DFT results

We ran PBE on a two-dimensional (2D) nanosheet of Cu2Te4BrCl and found that its IP is 5.12 eV.

We ran PBEsol on HfSiC2 (P3m1) and found that its hole eff. mass (directional harmonic avg.) is 0.921 mₑ, its Hill shear modulus is 62.65 GPa, its aggregate Young's modulus Y (VRH) is 167.7 GPa, its c11 is 288.8 GPa and its c12 is 102.6 GPa.